| compound | symmetry | system | theory | remark | result |
|---|---|---|---|---|---|
| interstitial H near the Si(111)/SiO2 interface | - | 9.0 Å into Si from interface 2, 2 Si bonds at q = +1, 1 Si bonds at q = -1 | DFT (r2SCAN) | one site in one model; the same calculation in HSE06 missed its lab check | effective correlation energy U_eff at charge state 0 -0.04 eV |
| gaseous NHF2 | - | name: difluoroamine | binary-encounter-Bethe (BEB) theory on G0W0 levels//ωB97X-D3(BJ) | not checked against measurements | energy of the electron-impact ionisation cross-section maximum 112 eV |
| reaction of adsorbed Al(CH3) with adsorbed H to form adsorbed Al and adsorbed CH4 on Al-terminated NiAl(100) | - | - | r2SCAN+rVV10//rev-vdW-DF2 | the same calculation in rev-vdW-DF2 missed its lab check | activation energy relative to the separately adsorbed reactants 1.92 eV |
| bixbyite O3Y2 | - | hafnium–germanium complex (Hf_Y–Ge_Y), charge -1, spin 1/2, on the Y site with 6 O at a mean 2.28 Å and the Y site with 6 O at a mean 2.28 Å, about C1 symmetry, nucleus: Hf with 6 O at 1.97 to 2.22 Å, part of the defect, 3.86 Å from the atom with the most spin | hybrid DFT (HSE06) | the isotropic part lacks core polarization | isotropic hyperfine coupling constant of ¹⁷⁷Hf -0.79 MHz; axial part (A∥ − A_iso)/2 of the ¹⁷⁷Hf hyperfine tensor 0.06 MHz |
| SiI2* dissociation to SiI* + I* over Si-precovered, Si-terminated TaSi2(10-12) (15.7 adatoms/nm²) | - | surface cell area 1.53 nm² | rev-vdW-DF2 | this method missed its lab check on clean surfaces' barriers; the surface itself rearranges; the layer rearranges into a lower form than its reference; the barrier may be too high, as the path starts above the reactants' lowest state; counts from the reactant's rearranged layer; the top may be too high, as its layer is in a higher form than the reactant's; the layer is metastable | activation energy (Ea) relative to the adsorbed reactant state 0.39 eV; activation barrier for the back reaction starting from separately adsorbed products 0.67 eV |
| clean Ru(0001) | - | band of the antisymmetric C-H stretch of CH3 bonded to Si (3 modes per cell) at the reacting site after the step SiMe3* → SiMe2* + Me* (earlier: SiMe3(NMe2) dissociates at its bond to NMe2), cell area 1.0 nm² | DFT (PBEsol) | not checked against measurements; the product may have lower forms | IR intensity per cell from the dynamic dipole normal to the surface 0.2 km/mol |
| gas-phase abstraction TS connecting the reactants Zn(CH3)2 + NH2 to the products Zn(CH2)(CH3) + NH3 | - | via the spin-doublet route | ωB97X-D3(BJ) | - | abs(ν_imag) 1740 cm⁻¹; sum of Hirshfeld charges on the atoms of the first reactant 0.08 e; integrated spin density on the atoms of reactant 1 0.47 |
| α-quartz GeO2 | P3_121 | nickel atom occupying a germanium lattice site (Ni_Ge) | DFT (r2SCAN) | - | no. of unpaired electrons for defect charge +4 0.0; no. of unpaired electrons for defect charge +2 0.0; no. of unpaired electrons for defect charge 0 4; no. of unpaired electrons for defect charge -1 3; no. of unpaired electrons for defect charge -2 2 |
| the reaction Mo(CO)3* → Mo(CO)2* + CO* on Si-terminated Mo5Si3(110) | - | - | harmonic transition-state theory on rev-vdW-DF2 | this method missed its lab check on barriers; the saddle has no imaginary mode on a rigid slab; the barrier may be too low, as DFT didn't follow the whole path | base-10 logarithm of the forward reaction rate constant in s⁻¹ at 200 °C -4.5; base-10 logarithm of the forward reaction rate constant in s⁻¹ at 300 °C -1.4; base-10 logarithm of the forward reaction rate constant in s⁻¹ at 400 °C 0.8; common logarithm of the rate constant of the back reaction in s⁻¹ per site, at 300 °C and unit coverages -2.2 |
| InGaZnO4 (R3m) doped with antimony to 7.7×10²⁰ atoms/cm³ (6.25% of the gallium sites) | - | Ga–Zn layer-segregated crystal, periodically repeated neutral dopant, fixed undoped r2SCAN cell, 3m-symmetric site, no spin–orbit coupling | LAK on r2SCAN geometries | not checked against measurements; another form is close in energy, and other methods may prefer it | computed ⟨E⟩ − E_VBM of the Sb s gap level 1.73 eV; computed bottom of the Sb s level in the gap, above the valence band edge 1.64 eV; computed energy of the top of the Sb s gap level above Ev 1.78 eV; f_occ of the Sb s in-gap level 100 %; Sb-projected weight of the Sb s-derived gap state 31 % |
| the reaction Rh(cyclo[C(CHCH3)CHCHCHCH])* → Rh* + cyclo[C(CHCH3)CHCHCHCH]* on Rh(100) | - | - | rev-vdW-DF2 | this method puts whole depositions too far uphill; an adsorbate's ring lies on the surface, and has nearly left its metal | reaction energy E_rxn, non-interacting separate adsorbates -0.13 eV |
| Si vacancy with added 2 H near the interface of nitrided SiO2 on 4H-SiC(11-20) | - | 2.2 Å into the 4H-SiC from interface 1 | hybrid DFT (HSE06) | one site in one model | total spin magnetization in charge state -1 1 Bohr magnetons; Hirshfeld spin moment of the C atom carrying the most spin, charge state -1 0.57 Bohr magnetons |
| o-HfO2 | Pca2_1 | tungsten atom occupying a hafnium lattice site (W_Hf), charge -2, spin 1, about C1 symmetry, nucleus: Hf with 7 O at 2.06 to 2.21 Å, 3.45 Å from the atom with the most spin | hybrid DFT (HSE06) | hardly checked against measurements for such a metal; this charge is never the stable one; the electron may be partly the host's own; the isotropic part lacks core polarization | isotropic hyperfine coupling constant of ¹⁷⁷Hf 5.98 MHz; axial part (A∥ − A_iso)/2 of the ¹⁷⁷Hf hyperfine tensor 0.22 MHz |
| a shorted capacitor of polar (Pca21) HfO2 (001) between Ti-ended TiN(111) electrodes | - | 10 cation planes thick, rock-salt TiN strained to fit the film, abrupt single-domain model, polarization counted from cubic fluorite | RPBE on r2SCAN+rVV10 geometries | the same calculation in HSE06 missed its lab check | electron SBH at the interface on the tail side of the polarization vector 1.09 eV; electron barrier Φe at the interface with positive bound polarization charge 1.18 eV; hole injection barrier at the electrode from which the polarization points away 3.47 eV; hole Schottky barrier height with polarization pointing toward the interface 3.38 eV |
| (0001)-oriented β-Si3N4 with 6.0 NH2 and 6.0 NH surface species per nm² | - | band of the antisymmetric C-H stretch of CH3 bonded to N (the lower in wavenumber of 2 such; 2 modes per cell) at the reacting site before the step N-Hf(NH2)(NEtMe)2* + NH3 → N-Hf(NH2)2(NEtMe)* + HNEtMe (earlier: Hf(NEtMe)4 binds at N-H and loses NEtMe as HNEtMe, then NH3 replaces the grafted group's NEtMe with NH2, releasing HNEtMe), cell area 1.5 nm² | r2SCAN+rVV10 | not checked against measurements | IR intensity per cell from the dynamic dipole normal to the surface 51 km/mol |
| Al(N(CH3)2)3 adsorbed on Al/Sc-terminated Al3Sc(111) precovered with 6.9 Cl per nm² | - | surface cell area 2.03 nm² | rev-vdW-DF2 | the layer rearranges into a higher form than its reference, and a lower one may exist | Bader charge on the adsorbate (net) -0.30 e; adsorbate-induced work function change -0.41 eV; upper end of the adsorbate's harmonic vibrational spectrum 3063 cm⁻¹ |
| amorphous In-Zn-O with In:Zn = 1:5 | - | O atom (neighbours Zn at 1.99 Å (which has 4 O), Zn at 2.02 Å (4 O), Zn at 2.05 Å (4 O), Zn at 2.20 Å (4 O)), melt-quench model no. 5, without defects, 1 eV smearing, energy calibration from the experimental ZnO peak position | r2SCAN with half a core hole | not checked against measurements; a learned potential made the glass | X-ray absorption cross-section σ at O K-edge peak 1 of 3 1.04 Mb; σ_abs at O K-edge peak 2 of 3 1.34 Mb; O K-edge XANES peak cross-section (peak 3 of 3) 0.60 Mb |
| silylation channel of the gas-phase WOCl4 + Si2Cl6 reaction leading to WO(SiCl3)Cl3 + SiCl4 | - | - | transition-state theory with Eckart tunneling on r2SCAN-D4//ωB97X-D3(BJ) | not checked against measurements | log₁₀ of the second-order rate constant (cm³ molecule⁻¹ s⁻¹) in the infinite-pressure limit at 100 °C -44.5; log₁₀ of the second-order rate constant (cm³ molecule⁻¹ s⁻¹) in the infinite-pressure limit at 200 °C -38.4; log₁₀ of the second-order rate constant (cm³ molecule⁻¹ s⁻¹) in the infinite-pressure limit at 300 °C -34.4; log₁₀ of the second-order rate constant (cm³ molecule⁻¹ s⁻¹) in the infinite-pressure limit at 400 °C -31.6 |
| hafnon (HfO4Si) | - | silver atom occupying a hafnium lattice site (Ag_Hf) | hybrid DFT (HSE06) | - | emission linewidth at 300 K for hole capture by the -3 charge state 0.68 eV |
| a bilayer of PtSSe (S-Pt-Se from the bottom) on ZrS2 sliding from AbC AcB to AbC BaC stacking | - | sites lettered from the bottom, anions in capitals, strained to a common lattice | HSE06-D3(BJ) on r2SCAN+rVV10 geometries | not checked against measurements | change in the electrostatic potential jump, upper minus lower vacuum -99.4 mV; out-of-plane 2D switchable polarisation (magnitude of ΔPz/2) 0.440 pC/m |
| amorphous In-Ga-O with In:Ga = 1:1 | - | O atom (bonded to 2 In and 2 Ga; 3.39 Å from the defect) at an O vacancy with one H 3.3 Å away (charge -1; as H on metal; the missing O was bonded to 1 In and 2 Ga; the metals nearest to the vacant site are In at 1.5 Å, Ga at 1.7 Å, Ga at 2.7 Å, Ga at 3.5 Å and In at 3.7 Å) | DFT (r2SCAN) | not checked against measurements; a learned potential made the glass; metals trap two of the electrons, and in HSE06 such forms are almost never as stable as charge +1; without the cell's charged background, about 0.2 eV higher per unit of positive charge; with the core hole its sign may differ | initial-state O 1s core-level binding energy shift relative to the O average in the defect-free film 1.14 eV; change in the atom's initial-state O 1s binding energy on introducing the defect 0.17 eV |
| the gas-phase ligand exchange ZrF4 + TiCl4 → ZrClF3 + TiCl3F | - | - | collision-limit rate theory on PBE0-D3(BJ)//ωB97X-D3(BJ) | not checked against measurements; no saddle was found, and the real rate may be far lower | log10 of an upper limit on the rate constant (cm³ molecule⁻¹ s⁻¹) at 100 °C in the high-pressure limit -9.6; log10 of an upper limit on the rate constant (cm³ molecule⁻¹ s⁻¹) at 200 °C in the high-pressure limit -9.6; log10 of an upper limit on the rate constant (cm³ molecule⁻¹ s⁻¹) at 300 °C in the high-pressure limit -9.6; log10 of an upper limit on the rate constant (cm³ molecule⁻¹ s⁻¹) at 400 °C in the high-pressure limit -9.5 |
| α-Ge | - | cobalt interstitial defect (Co_i), at the measured lattice, charge +1, spin 1, about Td symmetry, nucleus: Ge with 4 Ge at 2.45 Å, 4.69 Å from the atom with the most spin, mean of 12 alike | hybrid DFT (HSE06) | - | N↑ − N↓ in the atom's Voronoi cell 0.005 electrons; local s-channel spin population (PAW-sphere projection) 0.001 electrons; site-projected net spin of p character (PAW sphere) 0.003 electrons |
| interstitial O near the interface of Al2O3 on As-terminated In0.5Ga0.5As(001) | - | 3.1 Å into the In0.5Ga0.5As from interface 1, the upper As-terminated (001) face of In0.5Ga0.5As against Al2O3, bonded to 1 As + 1 Ga at charge 0, bonded to 1 Al + 1 Ga at charge -2 | hybrid DFT (HSE06) | one site in one model; one charge is only metastable; not converged with the cell's size; its depth differs with its charge; this method missed its lab check | (0/-1) charge transition level above the VBM of In0.5Ga0.5As 0.78 eV; distance below the In0.5Ga0.5As CBM of the Fermi level at which charge states 0 and -1 have equal formation energy -0.26 eV; (0/-1) charge transition level above the a-Al2O3 VBM 4.85 eV; trap level (0/-1) below EC of a-Al2O3 0.59 eV |